{"compound": "MoSi2", "space_group": "I4/mmm", "system": "Mo-Si divacancy", "method": "r2SCAN", "remark": "this method missed its lab check on diffusion in compounds; uses lower magnetic states in which it wasn't relaxed; may not be converged with the cell's size", "defect formation energy (effective), E_f^eff, for the on-stoichiometry crystal at 300 °C [eV]": 3.98}
{"compound": "adsorbed Nb atom on the Si termination of C40 NbSi2(10-12)", "system": "ideal cut, lowest-energy termination", "method": "PBEsol", "remark": "not checked against measurements; its lowest form is Nb on Si's site plus Si adatom; this ideal face wouldn't be stable in equilibrium", "ΔEf^eff vs. stoichiometric bulk at 300 °C [eV]": 1.50}